| compound | symmetry | system | theory | result |
|---|---|---|---|---|
| Sr4Au4BiSb3 | P-43m, no. 215 | - | r²SCAN | lowest optical phonon at the zone centre (negative if imaginary) 21.72 cm⁻¹ |
| Fr4SeS5 | Cm | - | r²SCAN | formation energy -1.0 eV/atom |
| RhPd2Sn | P4/mmm, no. 123 | - | HSEsol | lowest optical phonon at the zone centre (negative if imaginary) 119.7 cm⁻¹ |
| La2CuGe | Fm-3m, no. 225 | - | SevenNet-l3i5 (machine-learned potential) | longitudinal speed of sound in a polycrystal 3.477 km/s; transverse speed of sound in a polycrystal 1.557 km/s; elastic Debye temperature 177.7 K |
| ordered BaZn2Al0.5Ga0.5In | Amm2, no. 38 | - | r²SCAN | lowest optical phonon at the zone centre (negative if imaginary) 43.21 cm⁻¹ |
| ordered Cs0.5Rb0.5Te | Pmc2_1, no. 26 | biaxially strained by +1% in the (001) plane | HSE | longest distance from Rb to its first shell of neighbours 4.415 Å |
| Ag2MgSiO4 | I-42m, no. 121 | - | r²SCAN | lowest optical phonon at the zone centre (negative if imaginary) 34.69 cm⁻¹ |
| Zr2W | C2/m | on the lattice of Ti2W | r²SCAN | lowest optical phonon at the zone centre (negative if imaginary) 89.37 cm⁻¹ |